First-principles data

TiAsO3 in C2, no. 5; r2SCAN+U+rVV10; formation energy per atom: -2.39 eV per atom
Mg9N2Te6 in I-43m, no. 217; r2SCAN+rVV10; formation energy per atom: -0.77 eV per atom
RhLa in P63/mmc, no. 194; r²SCAN; formation energy per atom: -0.67 eV per atom; vs experiment: RhLa (Cmcm): formation enthalpy -0.584 eV/atom (298 K, high temperature calorimetry)
Ni2SiO5 in C2, no. 5; r2SCAN+U; formation energy per atom: -1.78 eV per atom
V2MgSe4 in P2/c, no. 13; r2SCAN+rVV10; formation energy per atom: -1.10 eV per atom
VAg2LiO4 in Pmn21, no. 31; r²SCAN; formation energy per atom: -1.67 eV per atom
ZrTa2Ge3 in P1; r²SCAN; formation energy per atom: -0.47 eV per atom
triclinic WO3 in P-1; r²SCAN; formation energy per atom: -2.31 eV per atom; vs experiment: formation enthalpy -843 kJ/mol (triclinic)
Cs4OI2 in I4/mmm; r²SCAN; formation energy per atom: -1.52 eV per atom
MnCoYO5 in P-1, no. 2; r2SCAN+U; formation energy per atom: -2.28 eV per atom
(C2H5ON)(As4O6) in P-1, no. 2; HSE06+D3; formation energy per atom: -0.83 eV per atom
SrWBS5 in P-1; r²SCAN; formation energy per atom: -1.09 eV per atom
Au2SbI in P-3, no. 147; r2SCAN+rVV10; formation energy per atom: -0.06 eV per atom
Mn3MoAs3 in P-1, no. 2; r2SCAN+rVV10; formation energy per atom: -0.37 eV per atom
Ga4FeCuO8 in P-1, no. 2; r2SCAN+U; formation energy per atom: -1.85 eV per atom
Co2SnO5 in P21/c, no spin; r2SCAN+U+rVV10; formation energy per atom: -1.44 eV per atom
WSbO5 in P1; r2SCAN+rVV10; formation energy per atom: -1.89 eV per atom
W2S5 in Amm2, no. 38; r2SCAN+rVV10; formation energy per atom: -0.63 eV per atom
MoP2S2 in P-3m1, no. 164; r2SCAN+rVV10; formation energy per atom: -0.57 eV per atom
Hg2Mn4Ba3As4 in I4/mmm, no. 139; r²SCAN; formation energy per atom: -0.87 eV per atom
Sn2BaSb2 in P63/mmc, no. 194; r2SCAN+rVV10; formation energy per atom: -0.52 eV per atom
CrO2 in Pbcn, no. 60; r2SCAN+U; formation energy per atom: -2.04 eV per atom; vs experiment: CrO2 (P42/mnm): formation enthalpy -143 kcal/mol
CoCrErSi2 in P4/nmm, no. 129; r²SCAN; formation energy per atom: -0.60 eV per atom
Hg2AgPu5 in Cmcm, no. 63; r²SCAN; formation energy per atom: -0.19 eV per atom
Mn6MoSc2 in I41/amd, no. 141; r²SCAN; formation energy per atom: -0.01 eV per atom
Sc2PdBaO6 in P312, no. 149; r²SCAN; formation energy per atom: -2.63 eV per atom
CrC in P63/mmc, no. 194; r2SCAN+rVV10; formation energy per atom: 0.02 eV per atom
TiLi6Si in P4/nmm, no. 129; r²SCAN; formation energy per atom: -0.11 eV per atom
Ni2Bi2S5 in C2/m, no. 12; r²SCAN; formation energy per atom: -0.40 eV per atom
Ni3NbP3 in Pbam, no. 55; r2SCAN+rVV10; formation energy per atom: -0.72 eV per atom
Ca2YP in Pmmn; r²SCAN; formation energy per atom: -0.90 eV per atom
BiVO4 in P3121; r²SCAN; formation energy per atom: -1.99 eV per atom